| formula | space group | functional | Re ε_r at 633 nm wavelength | imaginary part of the dielectric function at 633 nm |
|---|---|---|---|---|
| Mg₃AgGa | C2/m, No. 12 | r²SCAN | -28 | 25 |
| CrMn₆SnN₂ | P4/mmm, No. 123 | r²SCAN | 2.2 | 19 |
| Nb₂Rh₃Pt | Cmmm, No. 65 | r²SCAN | 3.0 | 40 |
| EuAu₅ | P6/mmm, No. 191 | r²SCAN | -4.4 | 9.7 |
| Ba₂MgZn₇ | P4̄m2, No. 115 | r²SCAN | -10 | 14 |
| La₄Os₆O₁₉ | I23, No. 197 | r²SCAN | 4.9 | 1.8 |
| La2MgAu4Sn | P-3m1 | r²SCAN | -3.4 | 15 |
| La₂Ag₇Al₃ | P2/m, No. 10 | r²SCAN | -6.1 | 14 |
| CuAu₅Si | P4/mmm, No. 123 | r²SCAN | -15 | 9.3 |
| CaPt2ZnGa | I-4m2 | r²SCAN | -5.7 | 13 |
| ScTiRh₄Al₂ | P4/mmm, No. 123 | r²SCAN | 2.4 | 21 |
| Y3P2S | P-3m1 | r²SCAN | 6.3 | 1.4 |